First-principles data

When the band of the rock of CH3 bonded to Si (mixed with the antisymmetric Si-C stretch of CH3 bonded to Si; the 2nd highest in wavenumber of 3 such; 2 modes per cell) at the reacting site after the step O-H* + SiMe3(NMe2) → O-SiMe3* + HNMe2 on Si(100)-(2×1), with one OH and one H on each dimer, and every OH on the same side of the row (1.2 nm² cell) is calculated with DFT (PBEsol) (remark: the product may have lower forms), the harmonic vibrational frequency (intensity-weighted average) is 736 cm^-1.
We ran r2SCAN meta-GGA on substitutional P on the Si site next to a vacant O site (P_Si–Va_O) in α-quartz SiO₂ (charge -1, C1 symmetry, local vibrational mode: the 2nd highest of 2, mostly of atoms other than the defect's P, in a phonon gap) (remark: its lab check passed, but had no case like this; may lie within the host's longitudinal optical band) and found that its mode frequency (harmonic) is 910 cm^-1.